| Crystal | Space group | Method | Remark | Net magnetic moment [μB/atom] |
|---|---|---|---|---|
| CsGeTaS₅ | P-1, #2 | r²SCAN | - | 0.00 |
| Ga₅Ba₆N | R-3c, #167 | r²SCAN | - | 0.00 |
| Ga₃In₂P₃Te₃ | Cm, #8 | HSE | - | 0.00 |
| CdAg₂SiTe₂S₂ | C2, #5 | r²SCAN | - | 0.00 |
| VTi₃O₈ | C222, #21 | r2SCAN+U+rVV10 | the magnetic order is undecided | 0.08 |
| Sr8Rh5 | Pm-3m | r²SCAN | - | 0.00 |
| Sc₂YTe | Cmcm, #63 | r²SCAN | - | 0.23 |
| BaTiN2 | P4/nmm | HSE | - | 0.00 |